Calculated properties

With PBEsol on r2SCAN geometries, we obtain for a substitutional Re impurity at the Co site (Re(Co)) in cubic cobalt disilicide (CoSi2) in Fm-3m (chemical-potential range limited by precipitation of the pure elements or by vacancies forming spontaneously, without other compounds as competing phases) (remark: not checked against measurements) a Re impurity formation energy in the Co-rich limit, referenced to bulk Re of 2.61 eV and a Re impurity formation energy in the Si-rich limit, referenced to bulk Re of 0.87 eV.
With PW6B95-D3(BJ)//ωB97X-D3(BJ), we obtain for an intermediate local minimum on the potential energy surface of the gas-phase protolysis IrClF5 + HCl → IrCl2F4 + HF (S = 3/2, reacting bonds limited to Ir-F (old) and H-F (new)) (remark: not checked against measurements; strong spin-orbit coupling is left out) an enthalpy change from the free reactants at 298 K of 25.7 kJ mol⁻¹.
Calculations on a freestanding 2.97-nm-thick (111)-oriented thin film of cubic osmium monosilicide (OsSi) in Pm-3m (conduction along [10-1] at 300 K, 35 layers of atoms, each face ending in silicon) with PBEsol + non-self-consistent spin-orbit coupling on rescaled r2SCAN geometries (remark: not checked against measurements) yield a width-normalised Sharvin conductance GSh/W of 10.4 G₀/nm, a Sharvin conductance per unit area of 0.272 ×10¹⁵ S/m², a bulk-normalized ballistic conductance per area of 0.794 and a conductivity ratio σ/σ_bulk assuming equal, constant relaxation times of 0.492.
With r2SCAN, we obtain for Nb on Ge's site in alpha-quartz GeO2 in P3121 a r_min(Nb–O), charge state q = +1 of 1.85 angstrom, a Nb off-site displacement, q = +1 of 0.06 angstrom, a r_min(Nb–O), charge state q = 0 of 1.92 angstrom, a Nb off-site displacement, q = 0 of 0.05 angstrom, a r_min(Nb–O), charge state q = -1 of 1.88 angstrom and a Nb off-site displacement, q = -1 of 0.13 angstrom.
Calculations on the reaction HI(g) → I(surface) + 1/2 H2(g) on I-adsorbed Ru(0001) (θ = 5.3 I/nm², initially adsorbate-free surface) (periodic surface cell, 0.76 nm² in area) with r2SCAN+rVV10 (remark: this method missed its lab check) yield an integral reaction energy at this coverage, averaged from zero coverage of -2.75 eV.
Calculations on V_O near the a-La2O3/a-SiO2 interface (6.1 Å from interface 1 in a-La2O3, coordinated by 4 La) with HSE06 (remark: one site in one model; a metastable level; the glass itself may hold the carrier; includes a wider rearrangement of the stack; not converged with the cell's size; this method missed its lab check) yield a defect level (+1/-1) above EV of a-La2O3 of 3.94 eV.
With binary-encounter-Bethe (BEB) theory on G0W0 levels//ωB97X-D3(BJ), we obtain for gaseous GaH(PH3) (name: hydrido(phosphine)gallium) (remark: this method missed its lab check) a maximum total electron ionization cross section σ_max of 9.74 Å².
Calculations on O2 adsorbed on the clean m-WO3(001) surface (adsorbed as the whole molecule, 0.92 per square nanometre) with HSE06-D3//r2SCAN+rVV10 (remark: not checked against measurements) yield an E_ads (negative for stable adsorption) of -0.19 eV.
With r2SCAN on r2SCAN+rVV10 geometries, we obtain for an unsupported 6-cation-layer (001) slab cleaved from ferroelectric o-ZrO2 (Pca21) (polar axis ∥ c, 1×2 cell (53 Å²), per cell: 2 OH⁻ added on the (+) face, as many H⁺ on the (−) face, 1 mid-film Zr replaced by Mg, 1 O vacancy) (remark: not checked against measurements; the doped film is only metastable; includes a rearrangement of a face) an E_sol(Mg), rock-salt MgO consumed, monoclinic ZrO2 released of 0.576 eV per Mg.
With LAK on r2SCAN geometries, we obtain for a Ga atom (neighbours O at 1.85, 1.86, 1.86 and 1.88 Å; nearest metal Zn at 2.82 Å; 1.75 Å from the defect) at an O vacancy with one H 3.6 Å away (charge 0; as H on metal; the missing O was bonded to 1 In, 2 Ga and 1 Zn; the metals nearest to the vacant site are Ga at 1.8 Å, Zn at 2.7 Å, Ga at 3.0 Å, Ga at 3.4 Å and Ga at 3.7 Å) in a-InGaZnO4 at a low density of 4.75 g/cm³ (remark: a learned potential made the glass; this form is never the stable one in HSE06) a s-orbital spin population in the atom's PAW sphere of 0.002 electrons, an atomic p spin population (PAW sphere) of 0.001 electrons and a d contribution to the atomic spin moment inside the PAW sphere of 0.001 electrons.
Calculations on In_Hf substitutional defect in amorphous Hf41Si11N48 (site average) with r2SCAN (remark: not checked against measurements; a learned potential made the glass; some hops differ from the host atom's; sites were chosen for an easy hop of the host's atom) yield a dopant–vacancy pair binding energy, adjacent Hf vacancy, positive if attractive of 0.00 eV.
With HSE06 on r2SCAN geometries, we obtain for an O atom (bonded to 4 In; to 3 In without the defect; 2.58 Å from the defect) at an O vacancy holding two H (charge 0; as two H on metals; the missing O was bonded to 3 In and 1 Zn; nearest metals In at 2.0 Å, In at 2.1 Å, In at 2.4 Å, Zn at 2.7 Å and In at 3.3 Å) in amorphous In-Zn oxide (In:Zn = 2:1) (remark: such values missed their lab check; a learned potential made the glass) a C_Q(¹⁷O) of 2.62 MHz.